Computed values

[LAK on r2SCAN geometries] InGaZnO₄ with an amorphous structure, In atom (neighbours O at 2.08, 2.12, 2.18, 2.19 and 2.24 Å; nearest metal Zn at 3.24 Å; 4.14 Å from the defect) at an O vacancy (charge +1; the missing O was bonded to 2 In, 1 Ga and 1 Zn; nearest metals In at 1.8 Å, In at 2.1 Å, Ga at 2.1 Å, Zn at 2.7 Å and In at 3.1 Å) (remark: not checked against measurements; a learned potential made the glass; the isotropic part lacks core polarization): isotropic hyperfine constant A_iso of ¹¹⁵In = 65.2 MHz, smallest-magnitude principal value of the ¹¹⁵In hyperfine tensor = 64.4 MHz, middle eigenvalue of the In-115 hyperfine matrix (ordered by magnitude) = 64.6 MHz, principal value of A(¹¹⁵In) with the largest magnitude = 66.6 MHz
[r2SCAN+rVV10] β-Si3N4(0001) with 6.0 OH and 6.0 NH per nm², Cl atom (bonded to Hf; accepting an H bond from N, accepting an H bond from O; one of 4 alike) of intact adsorbed HfCl4, coverage 0.67 per nm² (remark: the surface is metastable, as it has a lower form; a bond of the surface opens): Cl–Hf bond length = 2.45 Å, length of the hydrogen bond accepted from nitrogen, measured between H and the acceptor = 2.60 Å, length of the hydrogen bond accepted from oxygen, measured between H and the acceptor = 2.35 Å, height relative to the topmost heavy atom of the surface before adsorption = 1.9 Å
[r2SCAN with HSE06 band edges] B-tantala, cerium dopant on a tantalum site, dopant-favourable growth limit, (Δμ_Ce, Δμ_Ta) = (-9.16, -8.07) eV with respect to the elements (remark: not checked against measurements): ΔEf(q = +1) with the Fermi energy at the VBM = 2.35 eV, ΔEf(q = -1) with the Fermi energy at the VBM = 4.15 eV, ΔEf(q = -2) with the Fermi energy at the VBM = 8.01 eV, midgap formation energy = 1.78 eV
[B2GP-PLYP-D3(BJ)//ωB97X-D3(BJ)] gas-phase reaction e + TiF₂(NH₃) → NH₃⁺ + TiF₂ + 2e (remark: not checked against measurements): Eth (thermochemical, 0 K) = 11.26 eV
[r2SCAN+rVV10] a vacancy of O at the 180° domain wall on (010) in polar orthorhombic (Pca21) ZrO2, with the tetragonal pattern reversed and the polar layers in register, which is locally Pbca, charge 0, defect at (0.25, 0.25, 0.25) of the non-polar parent's cell, 4-fold O site, one defect per 54 Å² of wall, wall moving with oxygen crossing the cation plane (remark: not checked against measurements): domain-wall step barrier through the defect, easier direction = 0.685 eV, domain-wall step barrier through the defect, harder direction = 0.700 eV, overall barrier to wall passage through the defect, lower-barrier direction = 0.685 eV, overall DW propagation barrier across the defect site (harder direction) = 0.700 eV, domain-wall propagation barrier in the absence of the defect, at equal wall area = 0.656 eV
[HSE06 ΔSCF on r2SCAN geometries] 2H-tungsten disulphide (P6₃/mmc), chlorine dopant on a sulfur site, 2H polytype, at the measured lattice, charge +1, atom: W with 5 S at 2.39 to 2.40 Å and 1 Cl at 2.47 Å, 2.5 Å from the defect (remark: such values missed their lab check, which had only other elements): W 4f BE shift vs. pristine crystal = 0.70 eV
[GGA-PBEsol] α-Al₂O₃(0001) (hydroxylated, bridging OH: 15.3 nm⁻²), band of the bend of OH bonded to two Al (the 2nd highest in wavenumber of 3 such; 2 modes per cell) at the reacting site before the step O-H* + HfI4 → O-HfI3* + HI, lateral cell size 1.4 nm² (remark: such values missed their lab check in r2SCAN+rVV10; less sure, as it couples to atoms that were held): intensity-weighted centroid of the harmonic frequencies = 778 1/cm
[r2SCAN+rVV10] Ir(111) with a terrace Cl density of 3.9 per nm², etch step *IrCl2 + *Cl → IrCl3(g) (the Ir is an adatom, and takes Cl from the terrace), lateral cell area of 1.02 nm² (remark: not checked against measurements; the open-shell product is less sure): ΔE_rxn (to separated products) = 4.54 eV, E_des of the gaseous product = 4.64 eV
[DD-PBE0 + transition-state theory with r2SCAN prefactors] H interstitial in amorphous In-Ga-Zn-O (In:Ga:Zn = 1:3:2) (remark: a learned potential made the glass; the activation energy is too high, to judge by measurements): sample-to-sample standard deviation of the diffusion activation energy, charge +1, 100–400 °C = 0.21 eV
[PBE0-D3(BJ)/SMD//B3LYP-D4 with no outer waters] aqueous conversion of [Ge(C6H4O2)2(H2O)2] (octahedral, singlet, ligand bound by 4 phenolic O) to [Ge(C6H4O2)(C6H5O2)(OH)(H2O)] (trigonal bipyramidal, singlet, ligand bound by 3 phenolic O, protonated at phenolic O), balanced by liquid water; ligand, in any protonation state: catecholate (remark: not checked against measurements): ΔG° at 25 °C = 10.6 kJ/mol
[r²SCAN] Sc-doped wurtzite GaN with Sc on 8.33% of cation sites, (0001) film, +2% biaxial strain, one Ga₄₄Sc₄N₄₈ SQS, lowest-barrier unconstrained switching path found, 48 f.u. (remark: not checked against measurements): polarization switching barrier = 96.4 meV per formula unit
[r²SCAN] B-doped wurtzite GaN with B on 4.17% of cation sites, (0001) film, -3% biaxial strain, one Ga₄₆B₂N₄₈ SQS (remark: not checked against measurements): vL along c at constant D = 8.63 km/s